Simulation summary

| formula | symmetry | system | functional | remark | result |
|---|---|---|---|---|---|
| amorphous In-Ga-Zn oxide (In:Ga:Zn = 2:3:1) | - | O atom (bonded to 3 In; 2.82 Å from the defect) at an O vacancy holding one H (charge -1; as H on metal; the missing O was bonded to 2 In, 1 Ga and 1 Zn; nearest metals In at 2.1 Å, Zn at 2.1 Å, Ga at 2.3 Å, In at 2.9 Å and Ga at 3.4 Å) | HSE06 on r2SCAN geometries | such values missed their lab check; a learned potential made the glass; it may ionize in a larger cell; metals trap two of the electrons, and in HSE06 such forms are almost never as stable as charge +1 | ¹⁷O C_Q 5.84 MHz |
| sphalerite zinc telluride | - | zinc vacancy, lowest-energy configuration for each charge state | hybrid DFT (HSE06) | not checked against measurements | lowest of the three principal elastic dipole components, charge -1, Fermi level pinned to the VBM (positive = lattice dilation) -8.0 eV; P2 (principal elastic dipole components ordered P1 ≤ P2 ≤ P3, positive = expansive), q = -1, EF = E_VBM -3.2 eV; largest elastic dipole eigenvalue at charge -1, Fermi energy at the valence-band maximum (positive if the lattice expands) -3.2 eV |
| single Ni atom inserted into an amorphous SiCN:H network with 21 at.% H | - | q = -1, EF = Eg/2 above the VBM, average of the lowest-energy sites of all cells | DD-PBE0 on r2SCAN geometries | not checked against measurements; the glass is a bond-switching model; the guest binds to a flaw of the glass in some cells; the glass settled further in some cells | solution energy (atomic Ni reference) -2.83 eV |
| interstitial O near the Al2O3/GaN(0001) interface | - | 0.1 Å into the amorphous Al2O3 from interface 2, the N face, (000-1), of GaN against Al2O3, bonded to 3 Al at charge 0, bonded to 3 Al at charge -2 | TASK | one site in one model; includes a wider rearrangement of the stack; the defect moves or rebonds away from this site; not converged with the cell's size; its depth differs with its charge; the same calculation in HSE06 missed its lab check | effective Hubbard correlation energy U of the defect at charge -1 -0.41 eV |
| HfO2 | - | recoiling O atom, monoclinic baddeleyite structure, axes a < b < c, β = 99°, bonded to 3 Hf, 192-atom cell at 0 K, kicked along [0.56 1 0.7], 55° from pointing at a bonded neighbour, on a line that passes 0.8 Å from the O atom 2.7 Å ahead | r2SCAN molecular dynamics | - | largest single-atom E_kin excluding the struck atom, following a recoil of 32.6 eV 4.8 eV; largest single-atom E_kin excluding the struck atom, following a recoil of 35.7 eV 5.3 eV |
| a-In–Ga–Zn–O with cation ratio In:Ga:Zn = 10:1:1 | - | In atom (bonded to 6 O; 3.85 Å from the defect) (the higher in coupling of 2 such) at an O vacancy (charge +2; the missing O was bonded to 2 In and 1 Zn; nearest metals Zn at 1.7 Å, In at 2.5 Å, In at 2.6 Å, In at 3.4 Å and In at 3.5 Å) | HSE06 on r2SCAN geometries | such values missed their lab check, which had only other elements; a learned potential made the glass | ¹¹⁵In NMR quadrupolar coupling parameter C_Q 225 MHz |
| a-In–Ga–Zn–O with cation ratio In:Ga:Zn = 1:3:6 | - | O atom (bonded to 1 Ga and 3 Zn; 3.22 Å from the defect) at an O vacancy (charge +2; the missing O was bonded to 1 Ga and 3 Zn; nearest metals Zn at 2.0 Å, Zn at 2.0 Å, Ga at 2.2 Å, Zn at 2.8 Å and Ga at 3.0 Å) | DFT (r2SCAN) | not checked against measurements; a learned potential made the glass; includes a lasting rearrangement of the glass; without the cell's charged background, about 0.2 eV higher per unit of positive charge; with the core hole its sign may differ | initial-state O 1s core-level binding energy shift relative to the O average in the defect-free film 0.27 eV; O 1s BE shift (initial state only, same atom, defective minus pristine) -0.18 eV |
| all-amorphous HfO2-on-In3GaZn2O8 stack | - | O atom (bonded to 1 H at 1.01 Å, 1 Zn at 1.99 Å and 2 In at 2.21 to 2.29 Å; bonded to the added H; 4.0 Å into the amorphous In3GaZn2O8 from the interface) at interstitial H (charge +1; 3.2 Å into the amorphous In3GaZn2O8 from the interface) in a stack | PBEsol ΔSCF on HSE06 geometries | atoms' shifts narrowly missed their lab check; one small model of the interface | O 1s binding energy shift with respect to the same atom without the defect 1.76 eV; initial-state component of the O 1s CLS vs. the same atom in the defect-free cell 1.13 eV; final-state (screening) contribution to the O 1s binding energy shift relative to the same atom in the defect-free structure 0.63 eV |
| clean copper (100) surface | - | ordered monolayer of the carboxylic acid C8H8O2 (R-COOH → RCOO* + ½ H2, R = benzyl), packing density 4.51 molecules/nm², 2 per supercell | BEEF-vdW on rev-vdW-DF2 geometries | not checked against measurements | per-molecule reaction energy ΔEr (from the uncoated surface and gaseous reactant, ΔEr < 0 favorable) -0.88 eV; φ (uncoated substrate) 4.73 eV |
| BH3* dissociation to BH2* + H* on N(CH3)2/Mo(110) with 2.7 N(CH3)2 species/nm² | - | simulation cell of 1.12 nm² in the surface plane | optB88-vdW//rev-vdW-DF2 | the same calculation in rev-vdW-DF2 missed its lab check on clean surfaces' barriers | intrinsic activation energy of the surface step, from the adsorbed reactant 0.32 eV; ETS − E(separately adsorbed products) 0.55 eV; ETS(covered) − ETS(clean), both relative to the gas phase -0.16 eV |
| dissociation step *AlH2(CH3) → *AlH2 + *CH3 on the (110) facet of RuAl terminated by both Al and Ru | - | - | r2SCAN+rVV10//rev-vdW-DF2 | this method puts whole depositions too far uphill; a bond is so stretched that an adsorbate may be little more than its pieces; the slab's lower magnetic state isn't used | ΔE of reaction with adsorbates at infinite separation 0.84 eV |
| quartz (silicon dioxide) | P3221 | substitutional phosphorus impurity at the silicon site adjacent to a substitutional phosphorus impurity at the silicon site, total magnetic moment 1 μB for q = -1 and 0 μB for q = -2, metastable configuration at q = -2 | HISS | one charge is never the lowest (negative U); it has rearranged away from the named sites; this method missed its lab check | (-1/-2) thermodynamic transition level above the valence band edge 7.23 eV; (-1/-2) thermodynamic transition level below the conduction band edge 1.74 eV |
| amorphous Ga-Zn oxide (Ga:Zn = 1:1) | - | O atom (neighbours Ga at 1.92 Å (which has 4 O), Ga at 1.95 Å (4 O), Ga at 1.98 Å (4 O), Zn at 2.22 Å (4 O)), defect-free, quenched sample 5, 1 eV broadening, energy scale calibrated to ZnO's measured peak | LAK with a full core hole on r2SCAN geometries | not checked against measurements; a learned potential made the glass | σ_peak of the O K-edge absorption (single peak) 1.64 Mb |
| a-In–Ga–Zn–O with cation ratio In:Ga:Zn = 1:1:4 | - | Ga atom (bonded to 4 O; 3.94 Å from the defect) at interstitial H (charge -1; as a hydroxyl; nearest metals Zn at 2.5 Å, In at 2.6 Å, Zn at 2.9 Å, In at 2.9 Å and Zn at 3.4 Å) | DFT (r2SCAN) | not checked against measurements; a learned potential made the glass; metals trap two of the electrons, and in HSE06 such forms are almost never as stable as charge +1; includes a lasting rearrangement of the glass; without the cell's charged background, about 0.2 eV higher per unit of positive charge; with the core hole its sign may differ | initial-state Ga 1s core-level binding energy shift relative to the Ga average in the defect-free film 0.05 eV; Ga 1s BE shift (initial state only, same atom, defective minus pristine) 0.18 eV |
| ordered Ga0.25Al0.75P | P-43m | palladium interstitial, ordered alloy, at the chemical-potential limit that minimizes the defect formation energy, μ_Pd = -0.74 eV referenced to the element | r2SCAN with HSE06 band edges | a lower state may be missing; the defect may not keep this charge in a larger cell; an unsure finite-size correction; not checked against measurements | defect formation energy of the +3 charge state for EF at the valence band edge 2.00 eV |
| a free-standing (001) film of 6 cation layers cut from monoclinic (P21/c) ZrO2 | - | 2×1 cell, bare, doped with 2 Lu for Zr and 1 O vacancy per 54 Å² cell, dopants in the outermost cation layer | r2SCAN+rVV10 | not checked against measurements | mean bond-vector displacement upon doping in cation plane 1 from the face nearest the dopants 0.63 Å; mean bond-vector displacement upon doping in cation plane 2 from the face nearest the dopants 0.30 Å; mean bond-vector displacement upon doping in cation plane 3 from the face nearest the dopants 0.14 Å; mean bond-vector displacement upon doping in cation plane 4 from the face nearest the dopants 0.08 Å; mean bond-vector displacement upon doping in cation plane 5 from the face nearest the dopants 0.05 Å; mean bond-vector displacement upon doping in cation plane 6 from the face nearest the dopants 0.05 Å |